Formula, Space group, Case, Method, Result
monoclinic hafnium oxide, "P21/c, No. 14", "Zr_Hf-N_O associate, charge +2, spin 1/2, on the O site with 3 Hf at a mean 2.08 Å, about C1 symmetry, nucleus: O with 3 Hf at 2.05 to 2.11 Å, 2.69 Å from the atom with the most spin", DD-PBE0 on HSE06 geometries, isotropic ¹⁷O hyperfine coupling a -8.91 MHz; axial ¹⁷O hyperfine coupling b (A∥ = a + 2b) -5.08 MHz; quadrupole coupling eQVzz/h of ¹⁷O -0.91 MHz; net spin on the atom (in its Voronoi cell) 0.028 electrons
α-Al2O3, R-3c, "La on Al's site next to a vacancy of O, charge -1, spin 1/2, about C1 symmetry, nucleus: O with 4 Al at 1.85 to 2.08 Å, 2.95 Å from the atom with the most spin", HSE06, isotropic ¹⁷O hyperfine coupling a -31.0 MHz; axial ¹⁷O hyperfine coupling b (A∥ = a + 2b) -3.80 MHz; quadrupole coupling eQVzz/h of ¹⁷O 2.02 MHz; field-gradient asymmetry η 0.64; net spin on the atom (in its Voronoi cell) 0.035 electrons; net s spin on the atom (in its PAW sphere) 0.003 electrons
m-zirconia, -, "Co_Zr, charge -1, spin 2, about C1 symmetry, nucleus: O with 1 Co at 2.01 Å and 2 Zr at 2.03 to 2.04 Å, 2.01 Å from the atom with the most spin", DD-PBE0 on HSE06 geometries, isotropic ¹⁷O hyperfine coupling a -14.3 MHz; axial ¹⁷O hyperfine coupling b (A∥ = a + 2b) -5.92 MHz; quadrupole coupling eQVzz/h of ¹⁷O -1.98 MHz; net spin on the atom (in its Voronoi cell) 0.145 electrons